Computed values

formula; symmetry; case; functional; remark; result
wurtzite GaN; P63mc; S on the N site (S_{N}), charge +1; r²SCAN; -; "Ga Bader charge (mean of 4 atoms, 2.3 Å from defect centre) 1.56 e; N Bader charge (mean of 9 atoms, 3.2 Å from defect centre) -1.60 e; Bader effective charge of an individual Ga atom at a distance of 3.2 Å from the defect center 1.63 e; N Bader charge (mean of 2 atoms, 3.3 Å from defect centre) -1.60 e"
zinc-blende GaAs; -; B–vacancy defect pair (B_{Ga}–Vac_{Ga}), charge -3, atom: Ga with 4 As at 2.42 to 2.49 Å, 3.9 Å from the defect; r²SCAN; -; "net Bader charge on Ga in the ground state 0.62 e; change in Ga Bader charge relative to the perfect crystal -0.05 e"
OH-terminated amorphous InGaZnO4 (6.9 OH nm⁻²); -; "surface Ga atom (bonded to 4 O, and to O of the adsorbate; 1.1 Å below the adsorbate-free surface's top heavy atom) beside the adsorbed product of the step O-WF5* + H2O → O-WF4(OH)* + HF (earlier: WF6 binds at O-H and loses F as HF), coverage 0.86 per nm²"; r2SCAN on r2SCAN+rVV10 geometries; "one small patch, and a learned potential made the glass; the surface is metastable, as it has a lower form; the product may have lower forms"; "net Bader charge of the gallium atom in the ground state 1.95 e; Bader charge of Ga with the core hole (hole charge included) 2.36 e"
monoclinic Ga2O3; -; Se on the O site (Se_{O}), charge 0, on the O site with 3 Ga at 1.84 to 1.94 Å, atom: Ga with 3 O at 1.82 to 1.85 Å and 1 Se at 2.27 Å, 2.3 Å from the defect; r²SCAN; -; "net Bader charge on Ga in the ground state 1.73 e; change in Ga Bader charge relative to the perfect crystal -0.18 e"
Ir(111) slab with a p(2×2) array of O adatoms in threefold fcc positions (¼ monolayer); -; Ga atom (bonded to 3 C, and to O of the surface) of intact adsorbed GaEt3, coverage 0.98 per nm²; r2SCAN on r2SCAN+rVV10 geometries; at best metastable, as a reacted form is lower; "net Bader charge of the gallium atom in the ground state 1.32 e; Bader charge of Ga with the core hole (hole charge included) 1.58 e; number of electrons gained by the adsorbate on core-hole formation from Bader analysis, which overestimates the charge transfer 0.46"
CuAu-I ordered InGaAs2; P-4m2; interstitial H next to interstitial H, In and Ga in alternate (001) planes (the real alloy is mostly random), charge 0, atom: Ga with 4 As at 2.46 to 2.48 Å, 5.1 Å from the defect; r²SCAN; -; "net Bader charge on Ga in the ground state 0.68 e; change in Ga Bader charge relative to the perfect crystal 0.00 e"